| formula | symmetry | method | energy separation ΔE to the next valence band [eV] |
|---|---|---|---|
| CeTl₄Se₄ | C2/m | r2SCAN+rVV10 | 0.10 |
| RbCsSiTeSeS | C2/m | r2SCAN+rVV10 | 0.12 |
| PbScO₅As | C2/c | r2SCAN | 0.33 |
| ordered SrTe₀.₅Se₀.₅ | R3̄m | r2SCAN+rVV10 | 0.00 |
| Na3GaSe3 | P21/c | r2SCAN+rVV10 | 0.00 |
| C₁₈H₁₅Cl₂NO₃ | P1̄ | r2SCAN+rVV10 | 0.12 |
| BeLiKH₄ | P2₁/m | r2SCAN | 0.00 |
| Ra₃Te₂Se | P3̄m1 | r2SCAN+rVV10 | 0.00 |
| NbBa₃NaS₆ | R3̄c | r2SCAN+rVV10 | 0.00 |
| ZnMgLi₂As₂ | P4̄m2 | r2SCAN | 0.00 |
| Y(HSO₄)₃·H₂O | P1̄ | r2SCAN | 0.02 |
| Cs3PrPm2S6 | C2/m | r2SCAN+rVV10 | 0.00 |
| CsICl₃ | I4/mmm | r2SCAN+rVV10 | 0.25 |
| C₅H₁₁ClN₄O | P2₁ | r2SCAN+rVV10 | 0.00 |
| TiTlCs₂OF₅ | I4mm | r2SCAN | 0.75 |
| Be₂LiNaF₆ | C2/c | r2SCAN | 0.00 |
| LaAgGeTe3 | P21/m | r2SCAN+rVV10 | 0.14 |
| VRbFrS₃ | C2/m | r2SCAN+rVV10 | 1.23 |
| Ca₅O₆H₂ | P3̄m1 | r2SCAN+rVV10 | 0.00 |
| C16H15FN2Pd | C2/c | r2SCAN+rVV10 | 0.00 |
| Sr4N2HI | R-3m | r2SCAN | 0.00 |
| KLi2AsSe4 | I-42m | r2SCAN+rVV10 | 0.06 |
| K2NdIO6 | Fm-3m | r2SCAN | 0.00 |
| CsSrTmBr6 | P312 | r2SCAN+rVV10 | 0.00 |